NiBr2, sheet
functional: LDA
mean in-plane Young's modulus of the sheet: 52.20 N/m
largest spin moment on one atom: 1.311 μB